{"compound": "low-density amorphous InGaZnO₄ (5.24 g/cm³)", "system": "O atom (neighbours Ga at 1.81 Å (which has 3 O), Ga at 1.83 Å (4 O), Zn at 2.24 Å (5 O); 3.34 Å from the defect) at an O vacancy holding one H (charge 0; as H on metal; the missing O was bonded to 1 In and 2 Zn; nearest metals Zn at 1.9 Å, In at 2.4 Å, Zn at 2.9 Å, Ga at 3.1 Å and Ga at 3.4 Å)", "method": "HSE06 on r²SCAN geometries", "remark": "not checked against measurements; a learned potential made the glass; the structure isn't a minimum in HSE06; this form is never the stable one in HSE06", "isotropic ¹⁷O hyperfine coupling [MHz]": -29.1, "principal ¹⁷O hyperfine value (smallest in size) [MHz]": -11.4, "principal ¹⁷O hyperfine value (middle in size) [MHz]": -12.2, "principal ¹⁷O hyperfine value (largest in size) [MHz]": -63.8}
{"compound": "SiOCH, modeled as methylated amorphous SiO₂ with 2.8 Si-CH₃ and 1.4 OH per nm²", "system": "reaction O-H* + Ru(cymene)(chd) → O-Ru(chd)(cymene·H)* (Ru(cymene)(chd) = (1,3-cyclohexadiene)(p-cymene)ruthenium) at a full inhibitor layer of (dimethylamino)trimethylsilane (bound by SiMe3(NMe2) + H* → SiC3H9* + C2H7N; 0.7 per nm²), 1.45 nm² supercell, gas pressure 10 Pa", "method": "transition-state theory on rev-vdW-DF2//r²SCAN+rVV10", "remark": "not checked against measurements; an unconfirmed saddle; one patch of a glass that a learned potential made; the slab may have a lower form; with estimated vibrations", "log10 of the rate constant of the reaction from the adsorbed state in s⁻¹ (250 °C)": -8.5}
{"compound": "the reaction W(CH2)* → W* + CH2* on Si-terminated tetragonal WSi2(112)", "method": "harmonic transition-state theory on RPBE//rev-vdW-DF2", "log10 of the forward rate constant in s⁻¹ (200 °C)": -2.0, "log10 of the forward rate constant in s⁻¹ (300 °C)": 0.6, "log10 of the forward rate constant in s⁻¹ (400 °C)": 2.5}
{"compound": "clean Cu(111) surface", "system": "reaction AlHMe2 → AlHMe* + Me* (AlHMe2 = hydridodimethylaluminium), 0.88 nm² supercell, gas pressure 10 Pa", "method": "transition-state theory on rev-vdW-DF2//r²SCAN+rVV10", "remark": "this method missed its lab check on sticking probabilities; with estimated vibrations", "log10 of the rate constant of the reaction from the adsorbed state in s⁻¹ (250 °C)": 8.2}
{"compound": "Si-terminated C54-TiSi₂(111) with one outermost-layer Si atom replaced by P", "system": "axis convention a < b < c", "method": "r²SCAN+rVV10 on rescaled rev-vdW-DF2 geometries", "remark": "the same calculation in rev-vdW-DF2 missed its lab check on pure metals; the clean surface is partly reconstructed", "substitution energy (P taken from gaseous PH3 minus 3/2 H2, Si returned to solid Si) [eV]": -0.82, "segregation energy (from the like site 4.4 Å deep, negative if this site is favored) [eV]": -0.32}
{"compound": "Ir_Mo defect in a free-standing 2H-MoSe₂ monolayer", "method": "rev-vdW-DF2", "remark": "a lower bound, as the guest's own compounds aren't counted; not checked against measurements", "formation energy when neutral (Mo-rich, with Ir from fcc Ir) [eV]": 3.31, "formation energy when neutral (Se-rich, with Ir from fcc Ir) [eV]": 1.46}
{"compound": "amorphous SiBCN with 8% H (modelled as Si28B24N54C8H10)", "system": "one Ar atom, at one cell's bottleneck, in a ring of 5 Si, 4 B, 1 C and 8 N atoms, centred 1.71 Å from the nearest atom of the undisturbed glass, closest contact Ar to H 1.91 Å", "method": "r²SCAN+rVV10", "remark": "the glass is a bond-switching model", "length of the hop over the barrier [Å]": 3.7, "largest net move of an atom of the glass in the hop over the barrier [Å]": 0.8, "barrier of that single hop from its shallower side (at coarser settings) [eV]": 0.05, "barrier of that single hop from its deeper side (at coarser settings) [eV]": 0.95}
{"compound": "diamond cubic elemental silicon", "space_group": "Fd3̄m", "system": "Zrᵢ center, charge +2, spin 1, about C3v symmetry, nucleus: Si with 4 Si at 2.33 to 2.36 Å, 4.85 Å from the atom with the most spin, mean of 3 alike", "method": "HSE", "remark": "the isotropic part lacks core polarization", "principal ²⁹Si hyperfine value (smallest in size) [MHz]": -10.5, "principal ²⁹Si hyperfine value (middle in size) [MHz]": -10.7, "principal ²⁹Si hyperfine value (largest in size) [MHz]": -12.9}
{"compound": "In-Ga-O in the amorphous phase (In:Ga at. ratio 3:1)", "system": "In atom (with a share of the trapped electrons; neighbours O at 2.13, 2.21, 2.27 and 2.27 Å; nearest metal In at 2.72 Å; 5.64 Å from the defect) at interstitial H (charge -1; as a hydroxyl; nearest metals In at 2.6 Å, In at 2.6 Å, In at 2.6 Å, In at 2.8 Å and In at 3.1 Å)", "method": "r²SCAN", "remark": "a learned potential made the glass; it may ionize in a larger cell; metals trap two of the electrons, and in HSE06 such forms are almost never as stable as charge +1; includes a lasting rearrangement of the glass", "gain of s electrons in the atom's sphere (relative to the same atom without the defect)": 0.23}
{"compound": "Ge1 Pt1 Sc1", "space_group": "Pnma", "system": "crystal structure from r2SCAN, cell edges b, a, c in order of increasing length", "method": "LAK", "ballistic conductance per area (across the (111) plane) [×10¹⁵ S/m²]": 0.479}
{"compound": "adsorbed HCOOH on Rh(211)", "method": "RPBE//rev-vdW-DF2", "remark": "the same calculation in rev-vdW-DF2 missed its lab check", "adsorption energy (negative if bound) [eV]": -0.38, "formation energy (against H2O(g), CH4(g) and H2(g)) [eV]": 1.75}
{"compound": "hydroxylated monoclinic ZrO2(-111), with 4.5 bridging OH per nm²", "system": "reaction O-H* + HfCl4 → O-HfCl3* + HCl at a full inhibitor layer of butanal (bound by butanal + H* → C4H9O*; 3.0 per nm²), less one molecule per cell,, 1.33 nm² cell", "method": "optB88-vdW//r²SCAN+rVV10", "remark": "not checked against measurements; from a constrained structure, not a true saddle; the true top may be higher", "transition-state energy (relative to the separated reactants) [eV]": -2.24, "activation barrier (from the adsorbed state) [eV]": 0.45, "shift of the transition-state energy by the inhibitor (inhibited less uninhibited surface, each at its best site) [eV]": -0.14}
{"compound": "gaseous CoF(CO)⁻", "system": "anion of: carbonylfluorocobalt", "method": "ωB97M-V//ωB97X-D3(BJ)", "remark": "spin-contaminated", "ground-state spin multiplicity": 2}
{"compound": "t-phase Hf₀.₅Zr₀.₅O₂ (P42/nmc) with 18.8% Sm (cation-site basis) and 4.69% compensating O vacancies (O-site basis)", "system": "zero pressure, one Hf₁₃Zr₁₃Sm₆O₆₁ SQS", "method": "r²SCAN+rVV10", "remark": "the tetragonal cell is distorted, and is tetragonal only on average; nearer to cubic than to tetragonal", "volume per cation site [Å³]": 34.33}
{"compound": "amorphous In-Ga-Zn oxide (In:Ga:Zn = 4:2:3)", "system": "Ga atom (bonded to 4 O; 3.82 Å from the defect) at an O vacancy (charge +2; the missing O was bonded to 2 In, 1 Ga and 1 Zn; nearest metals Ga at 2.0 Å, In at 2.1 Å, In at 2.5 Å, Zn at 2.6 Å and Zn at 3.2 Å)", "method": "HSE06 on r²SCAN geometries", "remark": "such values missed their lab check; a learned potential made the glass", "quadrupole coupling C_Q of ⁷¹Ga [MHz]": 18.6}
{"compound": "4H-carborundum", "space_group": "P6₃mc", "system": "Cd_Si center, lowest formation energy configuration for each q", "method": "HSE", "remark": "its two charges lie on unlike sites or axes; not checked against measurements", "transition level above the valence band top at a hydrostatic volume change of -1.5% (-1/-2) [eV]": 1.485, "transition level above the valence band top at a hydrostatic volume change of +1.5% (-1/-2) [eV]": 1.448, "transition level above the valence band top at -2% biaxial strain in the (001) plane (-1/-2) [eV]": 1.493, "transition level above the valence band top at +2% biaxial strain in the (001) plane (-1/-2) [eV]": 1.287, "transition level above the valence band top at -1% strain under uniaxial stress along [100] in the most favourable orientation (-1/-2) [eV]": 1.446, "transition level above the valence band top at +1% strain under uniaxial stress along [100] in the most favourable orientation (-1/-2) [eV]": 1.448}